{"compound": "Ga vacancy decorated with 2 H near the a-SiO2/a-InGaZnO4 heterointerface", "system": "2.6 Å into the amorphous InGaZnO4 from interface 1", "method": "DFT-HSE06", "remark": "one site in one model; shallow levels aren't counted; includes a wider rearrangement of the stack", "most stable defect charge state with the Fermi energy at the amorphous InGaZnO4 valence-band edge [e]": 4, "q(EF = E_CBM), a-InGaZnO4 [e]": -1}
{"compound": "V_O–S complex near the a-Al2O3/a-InGaZnO4 interface", "system": "0.2 Å into the amorphous InGaZnO4 from interface 1", "method": "HISS", "remark": "one site in one model; shallow levels aren't counted; includes a wider rearrangement of the stack", "most stable defect charge state with the Fermi energy at the amorphous InGaZnO4 valence-band edge [e]": 4, "q(EF = E_CBM), a-InGaZnO4 [e]": 0.00}